{"formula": "Ti replacing Al at the Σ7 (321) symmetric tilt boundary about [-111] in CsCl-type RuAl", "case": "Al substitutional site, 2.8 Å off the boundary plane, 1 solute/1.00 nm²", "xc": "r²SCAN", "remark": "not checked against measurements", "solute binding energy relative to a substitutional site in bulk RuAl, negative if bound [eV]": 0.07}
{"formula": "Al substituting for Ru at the coincidence interface of RuAl(110) with O-terminated α-quartz SiO2(0001)", "case": "substituting for Ru 2.5 Å from the interface plane, one antisite atom per 1.26 nm², matched at 10:6 surface cells, rotated by 0°, SiO2 strained by 1.1% and -1%", "xc": "r²SCAN", "remark": "not checked against measurements; an idealized interface, with no sites tried inside the SiO2; the partner has distorted; the host has moments that may be an artifact; the interface was relaxed in a higher electronic state", "solute binding energy relative to a substitutional site in bulk RuAl, negative if bound [eV]": -2.01}